{"compound": "Bi7FeGa16S32", "space_group": "I4", "method": "r²SCAN", "highest magnetic moment on any atom [Bohr magnetons]": 3.30, "saturation magnetization [T]": 0.03}
{"compound": "BaAg2Hg2O4", "space_group": "P4/nbm", "system": "neutral point defect V_O, O-rich", "method": "r²SCAN", "formation energy [eV]": 1.6}
{"compound": "Ba6RhPt2", "space_group": "Pnnm", "system": "(100) surface", "method": "r²SCAN", "E_surf [J m-2]": 0.4}
{"compound": "Zr3Cd3O", "space_group": "Fd-3m", "method": "r²SCAN", "K_0 [GPa]": 119}